Compound	Space group	Case	Method	Remark	Result
reaction Rh(C2H4)2(acac)(g) + 3 NH3(g) → Rh(s) + 2 C2H4(g) + 3 HCN(g) + 2 CO(g) + 13/2 H2(g)	-	acac: acetylacetonate	optB88-vdW//rev-vdW-DF2	this method missed its lab check, putting depositions too far uphill	ΔEel for the reaction 9.35 eV; ΔG_rxn (200 °C, each gas at 1 bar) 1.29 eV; ΔG_rxn (300 °C, each gas at 1 bar) -0.04 eV; ΔG_rxn (400 °C, each gas at 1 bar) -1.37 eV
PtCaSi	Pnma	r2SCAN-optimized geometry with lattice parameters b < a < c	r2SCAN	-	ρ₀λ product along a (constant mean free path approximation) 21.4 ×10⁻¹⁶ Ω m²; b-axis ρ₀λ figure of merit in the constant-mean-free-path approximation 12.1 ×10⁻¹⁶ Ω m²; c-axis ρ₀λ figure of merit in the constant-mean-free-path approximation 16.8 ×10⁻¹⁶ Ω m²; product of bulk resistivity and electron mean free path ρ0λ (constant λ, conductivity averaged over directions) 15.9 ×10⁻¹⁶ Ω m²
amorphous SiO₂ with 4.1 OH/nm²	-	band of the bend of OH bonded to Si (mixed with the Si-O stretch of OH bonded to Si; motion of the slab's own bonds; one mode per cell) at the reacting site after the step O-H* + Si2Cl6 → O-Si(SiCl3)Cl2* + HCl (SiCl3 = trichlorosilyl), in-plane cell area of 1.5 nm²	PBEsol	such values missed their lab check in r2SCAN+rVV10; one small patch, and a learned potential made the glass; the product may have lower forms	vibrational frequency in the harmonic approximation 893 cm-1
surface reaction cyclo[C(CH₃)CH₂CH₂CH₂CH₂](ads) → cyclo[C(CH₃)CH₂CH₂CH₂CH](ads) + H(ads) on Al₃Sc(111) with mixed Al/Sc termination	-	-	harmonic transition-state theory on RPBE//rev-vdW-DF2	-	log10 of the forward rate constant in s⁻¹ at 200 °C 9.3; log10 of the forward rate constant in s⁻¹ at 300 °C 10.0; log10 of the forward rate constant in s⁻¹ at 400 °C 10.6; log10 kb (s⁻¹ per site, unit coverages) at 300 °C 4.8
amorphous WO3 with 4.1 OH per nm² (a model of tungsten's native oxide)	-	reaction O-H* + Ru(tmm)(CO)3 → O-Ru(CO)3(tmm·H)* (Ru(tmm)(CO)3 = tricarbonyl(trimethylenemethane)ruthenium) at a full inhibitor layer of butylphosphonic acid (bound by BuPO3H2 + OH* → PC4H10O3* + H2O; 1.4 per nm²), less one molecule per cell,, 1.46 nm² cell	HSE06-D3(BJ)//r²SCAN+rVV10	not checked against measurements; from a constrained structure, not a true saddle; one patch of a glass that a learned potential made	transition-state energy referenced to the reactants at infinite separation -0.06 eV; Ea from the adsorbed state 0.80 eV; TS energy on the inhibited surface relative to that on the uninhibited surface, each at its best site -0.24 eV
diamond (carbon)	-	interstitial F, at the global minimum of its migration energy profile	r2SCAN	this method missed its lab check	lowest principal elastic dipole moment at charge +1 and EF = Ev (positive sign: defect expands the lattice) 9.0 eV; second-largest principal value of the elastic dipole tensor Pij at q = +1 with the Fermi level at the valence band edge (positive sign for expansion) 11.4 eV; largest elastic dipole eigenvalue at charge +1, Fermi energy at the valence-band maximum (positive if the lattice expands) 69.0 eV
clean Ru(0001)	-	C atom (bonded to 2 H and 2 C) of intact adsorbed Si(nPr)Cl3, surface concentration Γ = 0.99 nm⁻²	RPBE ΔSCF on r²SCAN+rVV10 geometries	not checked against measurements; at best metastable, as a reacted form is lower	core-level C 1s binding-energy shift (relative to C bonded to 2 H and 2 C in gaseous Si(nPr)Cl3, after adding the adsorbate-free surface's work function) -1.07 eV
2H-tungsten diselenide	-	As-on-Se substitution	r²SCAN+rVV10	-	Q_Bader(As), q = -1 -0.47 e